Computed values

aqueous cleavage of the Ge-Si bond of Ge(OH)-Si at a corner of a ten-atom cage cut from silicon and capped with H, as on a (111) face, with Si elsewhere (a cluster model of SiGe) by HF2⁻, direct mechanism with no adduct intermediate, 3 additional explicit waters, etchant concentration 1 mol/L; ωB97M-V/SMD//B3LYP-D4 (remark: this method missed its lab check); G_rel of the reactant complex (RC) at 25 °C, with the infinitely separated reactants set to zero 20.6 kJ/mol; G(TS) − G(separated reactants) for Ge–F bond making, Ge–Si bond breaking and 2 H transfers at 25 °C 145.1 kJ/mol; ΔG of the product complex vs. separated reactants (25 °C) 17.7 kJ/mol
oxidation of the Si–Si bond in the silicon cluster model SiH(SiH₃)(OH)-SiH₃ by ClO⁻ in aqueous solution, 3 additional explicit water molecules, 1 M etchant, single-step oxidation; B3LYP-D4/C-PCM (remark: this method missed its lab check; only the oxidant's O transfer was searched, and its Cl transfer may be much faster); ΔG at 25 °C from the lower to the upper of the two points defining the ωB97M-V barrier 48.3 kJ/mol
gaseous LaCl3(PMe3)⁺, doublet, cation of: trichloro(trimethylphosphine)lanthanum; ωB97X-D3(BJ); distance from the lanthanum centre to a ligand chlorine atom 2.579 Å; d(La–P) 3.433 Å; smallest ∠(Cl–La–Cl) 102 °; max. bond angle Cl-La-Cl 103 °; smallest Cl–La–P bond angle 64 °; largest Cl–La–P bond angle 65 °
third transition state in the aqueous cleavage of the Ti-N bond of Ti(OOH)(OH)2-NHTi(OH)3 (a cluster model of titanium nitride in peroxide) by H2O2 (keeping its O-O bond), 3 further explicit waters, etchant at 1 mol/L, a path on which the metal first binds the new group; at this point: H transfer; B3LYP-D4/C-PCM; internuclear distance of the scissile Ti–N bond to the leaving group 2.149 Å; imaginary frequency magnitude 669 cm^-1
otherwise H-covered Si0.25Ge0.75(001)-2×1, band of the symmetric B-H stretch of BH2 bonded to two Si (one mode per cell) at the reacting site after the step B2H6(g) → BH3* + BH3(g) (at the two atoms of one dimer (bare Si and bare Si)), 2.5 nm² cell; rev-vdW-DF2 (remark: not checked against measurements; the product may have lower forms); infrared band strength per cell for out-of-plane polarisation 20 km/mol
conversion of adsorbed Ir(chd) into adsorbed Ir(cyclo[CH₂CHCHCHCHCH]) plus adsorbed H on iridium (100), chd: 1,3-cyclohexadiene; r2SCAN+rVV10//rev-vdW-DF2 (remark: this method puts whole depositions too far uphill); reaction energy at infinite separation of the adsorbed species -0.53 eV
amorphous Ga-Zn-O with Ga:Zn = 2:1, O atom (neighbours Ga at 1.88 Å (which has 4 O), Zn at 2.01 Å (4 O), Zn at 2.03 Å (4 O), Zn at 2.03 Å (4 O)), pristine structure from quench run 4; LAK ΔSCF on r2SCAN geometries (remark: not checked against measurements; a learned potential made the glass); EB(O 1s) − ⟨EB(O 1s, defect-free film)⟩ 0.23 eV
second intermediate in the aqueous cleavage of the Si-N bond of Si(SiH3)2(NH2)-NHSiH3 (a cluster model of silicon-rich nitride) by HF, 3 further explicit waters, etchant at 1 mol/L, associative path; at this point: adduct; ωB97M-V/SMD//B3LYP-D4; Wiberg bond index of the Si–N bond to the leaving group 0.37; IAO atomic charge at the Si centre 0.99 e; IAO atomic charge on the departing N atom -0.96 e; Si-F WBO (newly formed bond) 0.43